Calculated properties

intermetallic Fe3Co3PdNi5 [Pmm2], P = 16 GPa by LDA → magnetic moment 1.29 μB/atom